Computed values

Calculations on an O atom (bonded to 2 In and 2 Zn; 3.85 Å from the defect) at an O vacancy holding one H (charge -1; as H on metal; the missing O was bonded to 1 Ga and 2 Zn; nearest metals Zn at 1.6 Å, Ga at 1.7 Å, Zn at 2.1 Å, Zn at 2.8 Å and Zn at 3.7 Å) in low-density non-crystalline InGaZnO<sub>4</sub> (mass density 5.24 g/cm³) with LAK on r²SCAN geometries (remark: such values missed their lab check; a learned potential made the glass; it may ionize in a larger cell; metals trap two of the electrons, and in HSE06 such forms are almost never as stable as charge +1; the sign means little, as η is near 1) yield a ¹⁷O quadrupole coupling constant (C_Q) of 1.38 MHz.
With HSE06 on r²SCAN geometries, we obtain for an O atom (bonded to 1 In and 2 Zn; 3.43 Å from the defect) at an O vacancy (charge 0; the missing O was bonded to 1 In, 1 Ga and 2 Zn; nearest metals Ga at 1.7 Å, In at 1.9 Å, Zn at 2.4 Å, Zn at 2.9 Å and Zn at 2.9 Å) in amorphous mixed oxide of indium, gallium and zinc in the atomic proportions 3:1:2 (remark: such values missed their lab check; a learned potential made the glass; includes a lasting rearrangement of the glass) a ¹⁷O quadrupole coupling constant (C_Q) of 5.12 MHz.
With LAK on r²SCAN geometries, we obtain for an O atom (bonded to 4 In; 3.64 Å from the defect) at interstitial H (charge +1; as a hydroxyl; nearest metals In at 2.5 Å, In at 2.5 Å, In at 2.6 Å, In at 2.7 Å and In at 2.8 Å) in amorphous In2O3 (remark: such values missed their lab check; a learned potential made the glass) a ¹⁷O quadrupole coupling constant (C_Q) of -2.91 MHz.
With LAK on r²SCAN geometries, we obtain for an O atom (bonded to 2 Ga and 1 Zn; 3.92 Å from the defect) at interstitial H (charge -1; as a hydroxyl; nearest metals Ga at 2.4 Å, Ga at 2.4 Å, Ga at 2.4 Å, Ga at 2.5 Å and Ga at 2.8 Å) in amorphous mixed oxide of indium, gallium and zinc in the atomic proportions 1:4:1 (remark: such values missed their lab check; a learned potential made the glass; it may ionize in a larger cell; metals trap two of the electrons, and in HSE06 such forms are almost never as stable as charge +1) a ¹⁷O quadrupole coupling constant (C_Q) of 4.37 MHz.
With LAK on r²SCAN geometries, we obtain for an O atom (bonded to 2 In and 1 Ga; 3.97 Å from the defect) at interstitial H (charge -1; as H on metal; nearest metals In at 1.8 Å, Ga at 2.1 Å, Ga at 3.1 Å, Ga at 3.4 Å and Ga at 3.7 Å) in a-In-Ga-O (cation ratio In:Ga = 1:2) (remark: such values missed their lab check; a learned potential made the glass; usually not the lowest form at this charge) a ¹⁷O quadrupole coupling constant (C_Q) of 3.88 MHz.
With r²SCAN, we obtain for an O atom (bonded to 2 In, 1 Ga and 1 Zn; 2.62 Å from the defect) at an O vacancy holding one H (charge -1; as H on metal; the missing O was bonded to 3 In and 1 Zn; nearest metals In at 2.2 Å, In at 2.2 Å, Zn at 2.3 Å, In at 2.3 Å and Ga at 3.2 Å) in amorphous mixed oxide of indium, gallium and zinc in the atomic proportions 4:2:3 (remark: such values missed their lab check; a learned potential made the glass; it may ionize in a larger cell; metals trap two of the electrons, and in HSE06 such forms are almost never as stable as charge +1) a ¹⁷O quadrupole coupling constant (C_Q) of 1.53 MHz and an asymmetry parameter η of the electric field gradient tensor of 0.78.
With r²SCAN, we obtain for an O atom (bonded to 3 Ga; 3.19 Å from the defect) at an O vacancy holding one H (charge -1; as H on metal; the missing O was bonded to 3 Ga; nearest metals Ga at 1.6 Å, Ga at 1.9 Å, Ga at 2.4 Å, Ga at 3.2 Å and Ga at 3.5 Å) in am-Ga<sub>2</sub>O<sub>3</sub> (remark: such values missed their lab check; a learned potential made the glass; metals trap two of the electrons, and in HSE06 such forms are almost never as stable as charge +1) a ¹⁷O quadrupole coupling constant (C_Q) of 5.32 MHz and an asymmetry parameter η of the electric field gradient tensor of 0.47.
Calculations on an O atom (bonded to 3 In; 2.78 Å from the defect) at an O vacancy holding one H (charge +1; as H on metal; the missing O was bonded to 4 In; nearest metals In at 2.0 Å, In at 2.2 Å, In at 2.8 Å, In at 3.0 Å and In at 3.6 Å) in amorphous In-Zn oxide (In:Zn = 5:1) with LAK on r²SCAN geometries (remark: such values missed their lab check; a learned potential made the glass; the sign means little, as η is near 1) yield a ¹⁷O quadrupole coupling constant (C_Q) of 4.47 MHz.
With LAK on r²SCAN geometries, we obtain for an O atom (bonded to 1 In and 2 Ga; 3.00 Å from the defect) at an O vacancy holding one H (charge -1; as H on metal; the missing O was bonded to 1 Ga and 2 Zn; nearest metals Ga at 1.5 Å, Zn at 1.7 Å, Zn at 1.8 Å, Zn at 2.7 Å and Ga at 3.3 Å) in amorphous mixed oxide of indium, gallium and zinc in the atomic proportions 1:3:6 (remark: such values missed their lab check; a learned potential made the glass; metals trap two of the electrons, and in HSE06 such forms are almost never as stable as charge +1) a ¹⁷O quadrupole coupling constant (C_Q) of 4.62 MHz.
With HSE06 on r²SCAN geometries, we obtain for an O atom (bonded to 2 Ga and 1 Zn; 3.86 Å from the defect) at an O vacancy (charge +2; the missing O was bonded to 2 Ga and 2 Zn; nearest metals Ga at 2.2 Å, Ga at 2.4 Å, Zn at 2.5 Å, Zn at 2.7 Å and Ga at 3.0 Å) in a-Ga-Zn-O (cation ratio Ga:Zn = 5:1) (remark: such values missed their lab check; a learned potential made the glass; includes a lasting rearrangement of the glass; the sign means little, as η is near 1) a ¹⁷O quadrupole coupling constant (C_Q) of 5.08 MHz.
With HSE06 on r²SCAN geometries, we obtain for an O atom (bonded to 1 In and 2 Ga at 1.85 to 2.13 Å) in amorphous In-Ga-Zn oxide (In:Ga:Zn = 1:3:2) (defect-free, quenched sample 7) (remark: such values missed their lab check; a learned potential made the glass) a ¹⁷O quadrupole coupling constant (C_Q) of 5.77 MHz.
With LAK on r²SCAN geometries, we obtain for an O atom (bonded to 1 In, 1 Ga and 1 Zn; 2.96 Å from the defect) at an O vacancy (charge +2; the missing O was bonded to 1 In and 2 Ga; nearest metals In at 2.2 Å, Ga at 3.0 Å, Ga at 3.0 Å, Zn at 3.1 Å and Ga at 3.4 Å) in amorphous mixed oxide of indium, gallium and zinc in the atomic proportions 1:1:2 (remark: such values missed their lab check; a learned potential made the glass) a ¹⁷O quadrupole coupling constant (C_Q) of 4.46 MHz.